Calculated properties

formula & case & method & remark & equilibrium defect charge at E$_F$ − E$_V$ = 0, referenced to the 4H-SiC valence band [e] & most stable charge state when E$_F$ lies at the CBM of 4H-SiC [e] \\
\hline
P on Si's site with added H near the interface of nitrided SiO2 on the polar faces of 4H-SiC & 3.3 Å into 4H-SiC from interface 1, Si face (0001) of 4H-SiC against nitrided SiO$_2$ & TASK & one site in one model; shallow levels aren't counted; the passivant doesn't stay bonded at the defect; its depth differs with its charge & 2 & 0.00 \\